ZnCoIrO₆ (P3̄1c, #163) by r2SCAN+U → average phonon frequency of the Zn atoms 146 1/cm, average phonon frequency of the Co atoms 318 1/cm, average phonon frequency of the Ir atoms 195 1/cm, average phonon frequency of the O atoms 470 1/cm
Mg₄NiO₅ (C2/m, #12) by r2SCAN+U → maximum phonon frequency 684 1/cm, ωLO,max at Γ 680 1/cm, arithmetic mean of the phonon frequencies 387 1/cm, TD derived from the average phonon frequency 742 K, largest gap in the phonon spectrum 0 1/cm, zero-point vibrational energy (ZPVE) 72.0 meV atom⁻¹
cubic perovskite SrNbO3 (Pm-3m) by r²SCAN (remark: has imaginary modes; without LO-TO splitting) → highest phonon wavenumber at q = 0 (without LO–TO splitting) 607 1/cm
ordered Ag₂Te₀.₇₅Se₀.₂₅ (P1, #1) by r2SCAN+SOC (remark: The undoped crystal's own electrons and holes change the coefficient by 10 μV/K or more up to 10¹⁹ per cm³ at 600 K and up to 10²⁰ at 900 K, and the second set's often at heavier doping and lower temperature too. Those values, of which some even have their sign reversed, hang on the gap, and on giving electrons and holes the same relaxation time. r2SCAN usually makes a gap too narrow. HSE06 gives these bands a gap of 0.56 eV) → intrinsic thermopower along the most conductive direction at 300 K -456 μV/K, intrinsic thermopower along the most conductive direction at 600 K -254 μV/K, intrinsic thermopower along the most conductive direction at 900 K -193 μV/K, thermopower S at 300 K (undoped, direction of second-highest electrical conductivity) -137 μV/K, thermopower S at 600 K (undoped, direction of second-highest electrical conductivity) -76 μV/K, thermopower S at 900 K (undoped, direction of second-highest electrical conductivity) -63 μV/K